{"compound": "GdIn7SSe19", "space_group": "P2_1", "method": "r2SCAN meta-GGA", "ΔHf [eV/atom]": -0.56}
{"compound": "Bi6IrO36Sc5Te6", "space_group": "P321", "system": "(01-12) face", "method": "r2SCAN meta-GGA", "remark": "may be polar", "surface energy σ [J m⁻²]": 0.93}
{"compound": "C2ClSc3", "space_group": "P-3m1", "method": "HSE06 hybrid DFT", "calculated min. direct gap [eV]": 1.29}
{"compound": "nickel silicide (Ni2Si)", "space_group": "Pnma", "method": "r2SCAN meta-GGA", "average energy of a set of vacancies [eV]": 0.93}
{"compound": "Ra2MnO3", "space_group": "Pnma", "method": "r²SCAN+U", "average volume per atom [Å³ per atom]": 19.1}
{"compound": "Ho2Ac(OH)9", "space_group": "P63/m", "method": "HSE06 hybrid DFT", "ΔHf [eV/atom]": -2.01}
{"compound": "Rh-Fe-Ga compound Rh2FeGa", "space_group": "Fm-3m", "system": "double counting: fixed, kelvin: 600", "method": "r²SCAN+DMFT at 600 K with a fixed double counting, paramagnetic", "energy gap from paramagnetic DMFT [eV]": 0.0, "largest long-lived local moment of the paramagnet along a single axis from dynamical mean-field theory [μB]": 2.99, "maximum DMFT instantaneous local moment √⟨m_z²⟩ [μB]": 3.12}
{"compound": "lutetium tungsten oxide (Lu2W2O9)", "space_group": "Cmc2_1", "method": "r2SCAN meta-GGA", "net magnetization [μB per atom]": 0.00}
{"compound": "copper manganese aluminum oxide (CuMn2AlO6)", "space_group": "P1", "method": "r²SCAN+U", "average volume per atom [Å³ per atom]": 9.6}
{"compound": "gold scandium selenide (AuScSe2)", "space_group": "R-3m", "method": "r²SCAN+rVV10", "average volume per atom [Å³ per atom]": 25.6}
{"compound": "W-Al compound W3Al", "space_group": "Pm-3n", "system": "(211) face", "method": "r2SCAN meta-GGA", "surface energy σ [J m⁻²]": 3.17}
{"compound": "rhodium vanadium oxide (RhVO4)", "space_group": "P2_1", "system": "u: V 0", "method": "r²SCAN+U with 0 eV on V", "oxygen evolution overpotential η [V]": 0.31, "Gibbs free energy change for converting adsorbed OH to adsorbed O [eV]": 1.54, "OH adsorption free energy [eV]": 0.60}
{"compound": "scandium zirconium carbide (ScZr5C6)", "space_group": "C2/m", "method": "r2SCAN meta-GGA", "net magnetization [μB per atom]": 0.00}
{"compound": "Co-Ni compound CoNi", "space_group": "Pmma", "method": "r2SCAN meta-GGA", "net magnetization [μB per atom]": 1.32, "measured": "Co0.5Ni0.5 (alloy, Fm-3m): saturation moment per atom 1.14 μB"}
{"compound": "FFeO47Si23", "space_group": "P1", "method": "r2SCAN meta-GGA", "density [g/cc]": 2.65, "energy above the convex hull of competing phases [meV/atom]": 22, "E_coh [eV/atom]": 6.38}
{"compound": "potassium gold titanium telluride (K2Au2TiTe4)", "space_group": "C222", "method": "r²SCAN+rVV10", "ΔHf [eV/atom]": -0.77}
{"compound": "IrCu2Zn", "space_group": "P4/mmm", "method": "r2SCAN meta-GGA", "density [g/cc]": 12.68, "energy above the convex hull of competing phases [meV/atom]": 15, "E_coh [eV/atom]": 4.19, "density of states at the Fermi level [per eV per atom]": 0.47}
{"compound": "sodium gold hafnium oxide (NaAu3Hf2O6)", "space_group": "C2/m", "method": "r2SCAN meta-GGA", "average volume per atom [Å³ per atom]": 14.6}
{"compound": "hafnium indium carbide (Hf6In3C4)", "space_group": "P-6m2", "method": "r2SCAN meta-GGA", "net magnetization [μB per atom]": 0.00}
{"compound": "lanthanum cerium oxide (LaCeO2)", "space_group": "P-6m2", "method": "r2SCAN meta-GGA", "ΔHf [eV/atom]": -2.97}
{"compound": "Li3Bi3Te2O12", "space_group": "Ia-3d", "system": "(110) surface", "method": "r2SCAN meta-GGA", "surface energy σ [J m⁻²]": 0.77}
{"compound": "Mg3Sb2", "space_group": "P-3m1", "system": "(0001) surface", "method": "r²SCAN+rVV10", "surface energy σ [J m⁻²]": 0.53}
{"compound": "CsRbSi2Te4", "space_group": "Fmm2", "method": "r2SCAN meta-GGA", "ΔHf [eV/atom]": -0.63}
{"compound": "Ca-Ta-Ru compound CaTa3Ru4", "space_group": "Im-3m", "method": "r2SCAN meta-GGA", "ΔHf [eV/atom]": -0.23}